Calculated properties

According to r2SCAN on HSE06 geometries, a Mn dopant on a Si site in sinoite (Si$_2$N$_2$O) (charge -2, spin 5/2, about C1 symmetry, nucleus: Mn with 1 O at 1.92 Å and 3 N at 1.99 to 2.02 Å, part of the defect and with the most spin) (remark: transition-metal guests' couplings missed their lab check; the orbital term is left out, and may be large) has an A$_{iso}$(⁵⁵Mn) of -89.4 MHz and a ⁵⁵Mn anisotropic hyperfine coupling b (A∥ = a + 2b) of 1.18 MHz. At the r2SCAN on HSE06 geometries level, the Mn–vacancy complex (Mn$_\text{Ga}$–v$_\text{N}$) in α-GaN (charge +3, spin 2, about Cs symmetry, nucleus: Mn with 3 N at 1.88 to 1.91 Å, part of the defect and with the most spin) (remark: transition-metal guests' couplings missed their lab check; the orbital term is left out, and may be large) shows an A$_{iso}$(⁵⁵Mn) of 107 MHz and a ⁵⁵Mn anisotropic hyperfine coupling b (A∥ = a + 2b) of 16.7 MHz.